transition-state theory on rev-vdW-DF2//r2SCAN+rVV10 run on a-SiO₂ with a surface OH coverage of 4.1 per nm², reaction O-H* + Si(nPr)(OMe)3 → O-Si(nPr)(OMe)2* + MeOH (Si(nPr)(OMe)3 = trimethoxy(propyl)silane), 1.45 nm² periodic slab, gas held at 10 Pa (remark: this method missed its lab check on sticking probabilities; one patch of a glass that a learned potential made; the slab has a lower form) finished: base-10 logarithm of the per-site net rate in s⁻¹ at 150 °C, assuming no competing reactions = -4.3, base-10 logarithm of the per-site net rate in s⁻¹ at 250 °C, assuming no competing reactions = -4.3, base-10 logarithm of the per-site net rate in s⁻¹ at 350 °C, assuming no competing reactions = -4.3, base-10 logarithm of the per-site net rate in s⁻¹ at 450 °C, assuming no competing reactions = -4.3